Ga3PAs2 (space group Pm), neutral vacancy on the arsenic sublattice (V_As) (site 3 of 4), 24-atom cell, from the pure elements
functional: HSE06
remark: doubtful: it includes the strain energy of another functional's geometry
formation energy: 3.49 eV

Ga5Al2As5Sb2 (space group Cm), neutral vacancy on the antimony sublattice (V_Sb) (next to 3 Al and 1 Ga), 42-atom cell
functional: r2SCAN+D3(BJ)
remark: doubtful: the moment doesn't fit the electron count, so bands are partly filled on this k-mesh
net spin moment of the cell: 0.675 μB
largest spin moment on one atom: 0.087 μB

BeCdO2 (space group I-42d), (1 1 0)-oriented surface, 9.8 Å film
functional: PBEsol
surface energy: 1.03 J/m²

AuAg2Sn4 (space group C2/m)
functional: MS-PBEl
remark: doubtful: it includes the strain energy of another functional's geometry
formation energy: -0.10 eV per atom